formula; symmetry; case; theory; electron affinity [eV]
trigonal BiHfSbO6(10-12) surface; P-31c; terminated by 2 O, with O beneath, from the bulk band edges; r²SCAN; 3.9
triclinic TeO2(10-1) surface; P-1; O-terminated, with Te beneath, from the bulk band edges; HSE; 2.7
tetragonal double perovskite Sr2ZnWO6(112) surface; -; terminated by 2 O, with O beneath, from the bulk band edges; HSE; 2.8
tetragonal MgBeSn2P4(112) surface; I-4; terminated by 2 P (out of 3 P), with MgBeSn2 beneath, from the bulk band edges; r²SCAN; 4.3